Compound & Symmetry & Case & Method & Remark & Result & observed \\
\hline
calcium hafnium nitride CaHf$_{3}$N$_{4}$ & P6$_{3}$/mmc, no. 194 & neutral hafnium interstitial (Hf$_\text{i}$), 48-atom supercell & HSE06 & - & density of states within about 0.4 eV of the Fermi energy 0.207 states/eV per atom & - \\
Ir2Cu3Al3 & P3m1 & neutral Cu vacancy (next to 4 Al, 3 Cu and 4 Ir), 32-atom cell, from the pure elements & PET-OMAD-S (machine-learned potential) & - & energy of formation -0.18 eV & - \\
zirconium vanadium boride ZrV$_{2}$B$_{2}$ & I4/mmm, no. 139 & - & PBEsol & - & ΔH$_{f}$ -0.67 eV per atom & - \\
indium gallium telluride In$_{5}$Ga$_{3}$Te$_{8}$ & I4/mmm, no. 139 & neutral hydrogen interstitial (H$_\text{i}$), vs. pure elements, 32 atoms/cell & vdW-DF2 & doubtful: it includes the strain energy of another functional's geometry & energy of formation 1.02 eV & - \\
FeGeO3 clinopyroxene & C2/c & - & TASK & - & net spin moment 0.80 μB/atom & - \\
calcium cadmium oxide Ca$_{2}$CdO$_{3}$ & P-3m1, no. 164 & (10-10) face, 5.9 Å thick layer & PBEsol & - & ionization potential (IP) 4.75 eV & - \\
monoclinic MnCaCl₄ & P2/m & - & rVV10 & - & cell volume per atom 25.0 A^3/atom & - \\
Cu$_{4}$Hg$_{2}$Sn$_{2}$Te$_{7}$I & Cm, no. 8 & dopants on mutually distant sites & LDA & doubtful: it includes the strain energy of another functional's geometry & E(pair) − E(isolated defects) -0.060 eV & - \\
α-NbPd$_{3}$ & - & gold dopant on a palladium site (AuPd) (site 1 of 2), 1/27 substitution & AM05 & - & density of states within about 0.4 eV of the Fermi energy 0.519 states/eV per atom & - \\
In6AlPSb6 & P1 & Cd substituting for In (site 3 of 3), 1 in 12 & HSE06 & doubtful: the cell isn't fully relaxed & substitutional energy 0.77 eV & - \\
PdNb2S6 & C2/m & neutral S vacancy (site 1 of 3), 27-atom cell & r²SCAN+rVV10 & - & density of states within about 0.4 eV of the Fermi energy 0.283 states/eV per atom & - \\
Fe2Ir3Zn & P4/mmm & (110) surface, 3.8 Å film & PBEsol & - & surface formation energy 2.89 J/m2 & - \\
CdZn$_{3}$SeTe$_{3}$ & Cm, no. 8 & - & Stillinger-Weber (force field) & - & cell volume per atom 28.2 A^3/atom & - \\
intermetallic WCo (10-10) & R-3m, no. 166 & 4.6 Å thick layer & PBEsol+DMFT & - & computed band gap E$_{g}$ 0.00 eV & - \\
calcium zirconium oxide Ca$_{2}$ZrO$_{4}$ & Pbam, no. 55 & (010) face, 4.9 Å thick layer & HSE06 & - & surface formation energy 1.22 J/m2 & - \\
intermetallic CaMgLa$_{2}$ (110) & P4/mmm, no. 123 & 8.5 Å thick layer & WC & doubtful: it includes the strain energy of another functional's geometry & surface formation energy 0.88 J/m2 & - \\
τ-MnAl & P4/mmm, no. 123 & magnesium dopant on a manganese site (MgMn), 1/16 substitution & r²SCAN & - & substitutional energy 1.19 eV & - \\
Zn2MnPN4 & Fmm2 & Al substituting for Zn, 1 in 8 & HSE06 & doubtful & total spin magnetic moment of the cell 0.000 Bohr magnetons; largest local spin magnetic moment μ$_{spin}$ 4.124 Bohr magnetons & - \\
intermetallic YCu$_{2}$Ga$_{2}$ & I4/mmm, no. 139 & neutral yttrium-on-gallium antisite (YGa), 25-atom supercell & LDA & - & density of states within about 0.4 eV of the Fermi energy 0.504 states/eV per atom & - \\
karrooite (MgTi$_{2}$O$_{5}$) & - & germanium dopant on a magnesium site (GeMg), 1/6 substitution & HSE06 & - & computed widest band gap in the vicinity of the Fermi level 2.900 eV; computed HOMO-LUMO energy gap ΔE$_{HL}$ 1.535 eV & undoped MgTi2O5 (Cmcm): band gap 3.6 eV (298 K) \\
intermetallic Co$_{4}$Ni$_{4}$CuRu$_{5}$ & Pm, no. 6 & - & HSE06 & - & net spin moment 1.19 μB/atom & - \\
intermetallic CoPd$_{2}$ (001) & I4/mmm, no. 139 & 16.6 Å thick layer & r²SCAN & - & average nearest-neighbor distance 2.610 angstrom; film thickness measured between the outermost atomic centers 14.85 angstrom; separation of the closest pair of atoms 2.591 angstrom & - \\
thallium zinc tin sulfide Tl$_{2}$ZnSnS$_{4}$ & C2, no. 5 & - & r²SCAN & doubtful & conduction-band effective mass 0.57 m0 & - \\
Ga$_{7}$AlSe$_{6}$S$_{2}$ & P3m1, no. 156 & - & r²SCAN+D3(BJ) & - & length of lattice vector a 3.710 angstrom; lattice parameter c 31.92 angstrom & - \\
PdNi2Ag3In9 & P3m1 & neutral Ni vacancy (next to 3 Ag and 8 In), 45-atom cell & PBEsol & - & density of states within about 0.4 eV of the Fermi energy 0.320 states/eV per atom & - \\
magnesium titanium oxide MgTiO$_{3}$ & P-1, no. 2 & (100) face, 10.0 Å thick layer & r²SCAN & - & electron affinity 1.82 eV & - \\
La$_{3}$LuCr$_{4}$C$_{2}$Si$_{4}$ & Amm2, no. 38 & - & PBEsol & - & cell volume per atom 17.1 A^3/atom & - \\
hexagonal BaCaO₂ & P6̄m2 & - & r²SCAN & - & cell volume per atom 17.1 A^3/atom & - \\
manganese cobalt antimonide MnCoSb & Fm-3m, no. 225 & - & r²SCAN & - & density of states within about 0.4 eV of the Fermi energy 0.411 states/eV per atom; electron spin polarization in an energy window around E$_{F}$ 18.53 %; largest local spin magnetic moment μ$_{spin}$ 3.969 Bohr magnetons & - \\
intermetallic Mo$_{2}$RuNi & - & (100) surface slab, approximately 8 Å in thickness, {110}-oriented in the parent tetragonal frame, copper in place of the outermost nickel & BEEF-vdW & - & computed band gap E$_{g}$ 0.00 eV & - \\
SrFeO$_{2}$Cl (100) & C2/m, no. 12 & 9.5 Å thick layer & CHGNet 0.3.0 (machine-learned potential) & not the ground state & surface formation energy 0.56 J/m2 & - \\
titanium molybdenum germanide TiMoGe$_{4}$ & F222, no. 22 & (110) face, 8.5 Å thick layer & HSE06 & - & electron affinity 4.10 eV & - \\